Computed values

At the DFT (PBE) level, BC2N [Pmm2] (uniaxially strained by +4.5% along [010]) shows a volume of 6 Å³/atom.
According to rev-vdW-DF2, ZrMoS4 [P-6m2] (+3% biaxial strain in the (0001) plane) (remark: doubtful) has a density of states within about 0.2 eV of the Fermi level of 0.201 states/eV per atom.
According to DFT (PBE), a free-standing 2D crystal of SnSe2 (strained +1.5% along both in-plane axes) has an electron affinity of 5.5 eV.
At the SevenNet-0 (machine-learned potential) level, ordered PdGe0.25Si0.75 [R3] (remark: without LO-TO splitting) shows a top optical phonon of 322 cm-1.
At the PBE+D3(BJ) level, In2SbBi [P4mm] shows a volume of 29 Å³/atom.
According to DFT (PBE), BiCuO2 [P4mm] has an elastic constant C13 of 27.39 GPa, an elastic constant C33 of 36.41 GPa and an elastic constant C44 of 6.88 GPa.
At the vdW-DF-cx level, ordered K0.5Na0.5CrSe2 [C2/m] (antiferromagnetic order between adjacent (010) planes) shows a largest spin moment on one atom of 3.102 μB and an energy relative to the ferromagnetic start of 57.11 meV per Cr atom.
According to Tersoff (force field), SiGe5 [I-4m2] (at 3 GPa) has a lowest optical phonon at the zone centre (negative if imaginary) of 129.7 cm⁻¹.